La_Si in zinc blende silicon carbide (q = -1, defect density 1×10²⁰ cm⁻³, without phonon-carrier scattering) was studied in PBEsol (partly with r2SCAN force constants) + T-matrix and Boltzmann transport (remark: the same calculation in r2SCAN missed its lab check on dopants that give free carriers; from a small supercell, whose images affect the defect strongly), where its mean phonon-defect scattering rate from the mass change alone (2 THz) equals 1.7 ns⁻¹, its mean phonon-defect scattering rate from the mass change alone (3 THz) equals 16 ns⁻¹, its mean phonon-defect scattering rate from the mass change alone (4 THz) equals 190 ns⁻¹, its mean phonon-defect scattering rate from the mass change alone (6 THz) equals 170 ns⁻¹, its mean phonon-defect scattering rate from the mass change alone (8 THz) equals 70 ns⁻¹ and its mean phonon-defect scattering rate from the mass change alone (12 THz) equals 65 ns⁻¹. Within r2SCAN + Boltzmann transport with a constant mean free path, B20 PtAl (geometry optimized at the r²SCAN level) (remark: not checked against measurements) is found to have a transverse orbital magnetoresistance Δρ/ρ (averaged over three axes, with field times mean free path at 100 T nm) of 1.6 %, a transverse orbital magnetoresistance Δρ/ρ (averaged over three axes, with field times mean free path at 1000 T nm) of 71 %, a longitudinal orbital magnetoresistance Δρ/ρ (averaged over three axes, with field times mean free path at 100 T nm) of 0.40 % and a longitudinal orbital magnetoresistance Δρ/ρ (averaged over three axes, with field times mean free path at 1000 T nm) of 11 %.